DFT results

rev-vdW-DF2 run on Co(acac)3 adsorbed on Si-terminated CoSi2(111) precovered with 6.1 Co per nm², 1.49 nm² cell, acac: acetylacetonate (remark: this method missed its lab check on clean surfaces) finished: surface binding energy of the adsorbate, Eb (negative if bound) = -2.30 eV, shift in adsorption energy vs. the clean surface (positive if weaker) = -1.37 eV
LAK with a full core hole on r2SCAN geometries run on amorphous In-Ga oxide (In:Ga = 1:1), O atom (of a hydroxyl; neighbours Ga at 1.83 Å (which has 4 O), In at 2.16 Å (6 O), In at 2.26 Å (7 O); H at 1.110 Å; 1.11 Å from the defect) at interstitial H (charge +1; as a hydroxyl; nearest metals Ga at 2.4 Å, Ga at 2.5 Å, In at 2.6 Å, In at 2.6 Å and In at 2.7 Å), 1 eV broadening, energy scale calibrated to ZnO's measured peak (remark: not checked against measurements; a learned potential made the glass) finished: O K-edge σ_abs at peak 1 of 2 = 1.00 Mb, O K-edge absorption cross section at the 2nd of 2 peaks = 1.35 Mb